Calculated properties

When P4mm BaTiO3(100) on P4/nmm CaHBr(001) is calculated with r2SCAN+rVV10 with HSE06 band edges, the valence band offset ΔE_v (positive if lower in CaHBr) is 0.92 eV and the conduction band offset ΔE_c (positive if lower in CaHBr) is -0.95 eV.
We ran r2SCAN+rVV10 with HSE06 band edges on Pnma Cd2GeAs4(100) on F-43m GaP(111)B and found that its valence band offset ΔE_v (positive if lower in GaP) is 0.66 eV and its conduction band offset ΔE_c (positive if lower in GaP) is -0.81 eV.
We ran r2SCAN+rVV10 with HSE06 band edges on ZnSe (111)A [F-43m] grown on AgScSe2 (0001) [P-3m1] and found that its valence band offset ΔE_v (positive if lower in AgScSe2) is -0.26 eV and its conduction band offset ΔE_c (positive if lower in AgScSe2) is 0.73 eV.
We ran r2SCAN+rVV10 with HSE06 band edges on ZnGeP2 (101) [I-42d] grown on CuAlS2 (101) [I-42d], lattice match 2 (remark: this method missed its lab check) and found that its valence band offset ΔE_v (positive if lower in CuAlS2) is 0.82 eV and its conduction band offset ΔE_c (positive if lower in CuAlS2) is -0.45 eV.
We ran r2SCAN+rVV10 with HSE06 band edges on Bi2Te2Se (0001) [R-3m] grown on HfSe3 (001) [P21/m] (remark: this method missed its lab check) and found that its valence band offset ΔE_v (positive if lower in HfSe3) is 0.28 eV and its conduction band offset ΔE_c (positive if lower in HfSe3) is -0.29 eV.
When R-3m Ca2AsI(10-11) on C2/c CaAl4O7(11-1) is calculated with r2SCAN+rVV10 with HSE06 band edges, the valence band offset ΔE_v (positive if lower in CaAl4O7) is 3.13 eV and the conduction band offset ΔE_c (positive if lower in CaAl4O7) is -0.64 eV.
When LaAlO3 (01-12) [R-3c] grown on Ta3I7 (001) [Cmce] is calculated with r2SCAN+rVV10 with HSE06 band edges, the valence band offset ΔE_v (positive if lower in Ta3I7) is -0.23 eV and the conduction band offset ΔE_c (positive if lower in Ta3I7) is 3.81 eV.
When InSe (0001) [P-6m2] grown on C (110) [Fd-3m] is calculated with r2SCAN+rVV10 with HSE06 band edges, the valence band offset ΔE_v (positive if lower in C) is 1.00 eV and the conduction band offset ΔE_c (positive if lower in C) is -3.20 eV.
We ran r2SCAN+rVV10 with HSE06 band edges on AgScSe2 (10-10) [P-3m1] grown on SnS (100) [Pnma] (remark: this method missed its lab check) and found that its valence band offset ΔE_v (positive if lower in SnS) is -0.21 eV and its conduction band offset ΔE_c (positive if lower in SnS) is 0.02 eV.
We ran r2SCAN+rVV10 on F-43m BeTe(100) on I-42d ZnSnAs2(100), fit 3 (remark: not checked against measurements) and found that its valence band offset ΔE_v (positive if lower in ZnSnAs2) is -0.13 eV and its conduction band offset ΔE_c (positive if lower in ZnSnAs2) is 1.63 eV.
When CuAlSe2 (101) [I-42d] grown on MgGeP2 (101) [I-42d], lattice match 2 is calculated with r2SCAN+rVV10 with HSE06 band edges (remark: this method missed its lab check), the valence band offset ΔE_v (positive if lower in MgGeP2) is -0.05 eV and the conduction band offset ΔE_c (positive if lower in MgGeP2) is 0.18 eV.
When CdSnP2 (101) [I-42d] grown on AgAlSe2 (101) [I-42d] is calculated with r2SCAN+rVV10 (remark: this method missed its lab check), the valence band offset ΔE_v (positive if lower in AgAlSe2) is 0.26 eV and the conduction band offset ΔE_c (positive if lower in AgAlSe2) is -0.68 eV.
When SrZrN2 (10-14) [R-3m] grown on CuPN2 (110) [I-42d] is calculated with r2SCAN+rVV10 with HSE06 band edges (remark: this method missed its lab check), the valence band offset ΔE_v (positive if lower in CuPN2) is 0.54 eV and the conduction band offset ΔE_c (positive if lower in CuPN2) is -1.60 eV.
When ZnAl2O4 (100) [Fd-3m] grown on NaInSe2 (10-14) [R-3m] is calculated with r2SCAN+rVV10 with HSE06 band edges (remark: this method missed its lab check), the valence band offset ΔE_v (positive if lower in NaInSe2) is -1.75 eV.
We ran r2SCAN+rVV10 with HSE06 band edges on YN (100) [Fm-3m] grown on AlInP2 (001) [P-4m2] [zincblende (100)] (remark: this method missed its lab check) and found that its valence band offset ΔE_v (positive if lower in AlInP2) is -0.51 eV.
We ran r2SCAN+rVV10 with HSE06 band edges on HfO2 (110) [Pca21] grown on BeF2 (10-10) [P3121] and found that its valence band offset ΔE_v (positive if lower in BeF2) is 2.97 eV and its conduction band offset ΔE_c (positive if lower in BeF2) is -2.06 eV.
We ran r2SCAN+rVV10 with HSE06 band edges on PbSe (100) [Fm-3m] grown on TbN (100) [Fm-3m] (remark: 4f levels left out; this method missed its lab check) and found that its valence band offset ΔE_v (positive if lower in TbN) is 0.11 eV and its conduction band offset ΔE_c (positive if lower in TbN) is -0.47 eV.
We ran r2SCAN+rVV10 with HSE06 band edges on ZnAs (100) [Pbca] grown on Bi4Ge3O12 (100) [I-43d] and found that its valence band offset ΔE_v (positive if lower in Bi4Ge3O12) is 2.37 eV and its conduction band offset ΔE_c (positive if lower in Bi4Ge3O12) is -1.17 eV.
When Ga2AsP (001) [P-4m2] [zincblende (100)] grown on ZnGeAs2 (100) [I-42d], lattice match 3 is calculated with r2SCAN+rVV10 with HSE06 band edges (remark: not checked against measurements), the valence band offset ΔE_v (positive if lower in ZnGeAs2) is -0.31 eV and the conduction band offset ΔE_c (positive if lower in ZnGeAs2) is 0.43 eV.
When CdSnP2 (101) [I-42d] grown on AgGaSe2 (101) [I-42d] is calculated with r2SCAN+rVV10 with dielectric-dependent hybrid r2SCAN band edges (remark: this method missed its lab check), the valence band offset ΔE_v (positive if lower in AgGaSe2) is 0.26 eV and the conduction band offset ΔE_c (positive if lower in AgGaSe2) is -0.06 eV.
We ran r2SCAN+rVV10 with HSE06 band edges on Fd-3m C(111) on R-3m KLaS2(0001) and found that its valence band offset ΔE_v (positive if lower in KLaS2) is -1.29 eV and its conduction band offset ΔE_c (positive if lower in KLaS2) is 0.57 eV.
When CuScO2 (11-20) [P63/mmc] grown on AlGaAs2 (001) [P-4m2] [zincblende (100)] is calculated with r2SCAN+rVV10 with HSE06 band edges (remark: this method missed its lab check), the valence band offset ΔE_v (positive if lower in AlGaAs2) is -2.08 eV and the conduction band offset ΔE_c (positive if lower in AlGaAs2) is -0.18 eV.
We ran r2SCAN+rVV10 with HSE06 band edges on Sr3P2O8 (01-12) [R-3m] grown on La3TaO7 (001) [Cmcm] and found that its valence band offset ΔE_v (positive if lower in La3TaO7) is -1.11 eV and its conduction band offset ΔE_c (positive if lower in La3TaO7) is 1.50 eV.
When I-42d MgSiAs2(001) on P-4m2 InGaP2(001) [zincblende (100)], fit 3 is calculated with r2SCAN+rVV10 with dielectric-dependent hybrid r2SCAN band edges (remark: not checked against measurements), the valence band offset ΔE_v (positive if lower in InGaP2) is 0.00 eV and the conduction band offset ΔE_c (positive if lower in InGaP2) is 0.08 eV.
We ran r2SCAN+rVV10 on F-43m GaAs(100) on I-42d ZnGeAs2(100), fit 2 (remark: not checked against measurements) and found that its valence band offset ΔE_v (positive if lower in ZnGeAs2) is -0.15 eV and its conduction band offset ΔE_c (positive if lower in ZnGeAs2) is 0.18 eV.
We ran r2SCAN+rVV10 with HSE06 band edges on Ag3PS4 (010) [Pmn21] grown on Cd2GeAs4 (100) [Pnma] and found that its valence band offset ΔE_v (positive if lower in Cd2GeAs4) is -0.75 eV and its conduction band offset ΔE_c (positive if lower in Cd2GeAs4) is 0.81 eV.
We ran r2SCAN+rVV10 with HSE06 band edges on Pnnm FeSe2(010) on Ama2 Sr2SnS4(010) and found that its valence band offset ΔE_v (positive if lower in Sr2SnS4) is 1.40 eV and its conduction band offset ΔE_c (positive if lower in Sr2SnS4) is -0.63 eV.
When InP (100) [F-43m] grown on MgGeAs2 (001) [I-42d] is calculated with r2SCAN+rVV10 with HSE06 band edges (remark: not checked against measurements), the valence band offset ΔE_v (positive if lower in MgGeAs2) is -0.20 eV.
When FeSe2 (010) [Pnnm] grown on SiO2 (100) [P41212] is calculated with r2SCAN+rVV10 with HSE06 band edges, the valence band offset ΔE_v (positive if lower in SiO2) is 3.53 eV and the conduction band offset ΔE_c (positive if lower in SiO2) is -2.47 eV.
When I4/mmm Sr2TiO4(001) on P4/nmm Bi2OS2(001) is calculated with r2SCAN+rVV10 with HSE06 band edges, the valence band offset ΔE_v (positive if lower in Bi2OS2) is -1.39 eV and the conduction band offset ΔE_c (positive if lower in Bi2OS2) is 1.48 eV.
When HfZrO4 (001) [P21] [ferroelectric hafnia (100)] grown on Bi12SiO20 (100) [I23] is calculated with r2SCAN+rVV10 with HSE06 band edges, the valence band offset ΔE_v (positive if lower in Bi12SiO20) is -1.33 eV and the conduction band offset ΔE_c (positive if lower in Bi12SiO20) is 1.17 eV.
We ran r2SCAN+rVV10 on ZnSiAs2 (101) [I-42d] grown on AgGaS2 (101) [I-42d] (remark: this method missed its lab check) and found that its valence band offset ΔE_v (positive if lower in AgGaS2) is 0.48 eV and its conduction band offset ΔE_c (positive if lower in AgGaS2) is 0.23 eV.